{"compound": "H_i in a-In-W-O (In:W = 5:1)", "system": "mean over samples, E_F = E_c, versus ½H2", "method": "hybrid DFT (HSE06)", "remark": "a learned potential made the glass; not checked against measurements; single trapped electrons weren't searched, and may be lower in hybrids", "formation energy at the most stable site (charge +1) [eV]": -0.93, "formation energy at the most stable site (charge -1, counting only the hydride at -1) [eV]": 0.42}